Calculated properties

Σ29 (520)[001] symmetric tilt grain boundary in diamond-cubic Si; r²SCAN; shortest Si-Si distance 2.29 Å
otherwise H-covered Si(110), reaction I* + H* → HI(g) (recombinative desorption) at two top atoms that surface each other across a trough (Si-I and Ge-H), 1.25 nm² cell; HSE06-D3(BJ)//r2SCAN+rVV10 (remark: not checked against measurements); reaction energy with products at infinite separation 3.06 eV